First-principles data

crystal, symmetry, system, method, result
Al2PSb, "Pmn2_1, No. 31", -, r²SCAN, Debye temperature from elastic constants 382.2 K
AlPd2Sr (100) surface, "Pmmn, No. 59", 8.6 Å thick layer, r²SCAN, electron work function 3.5 eV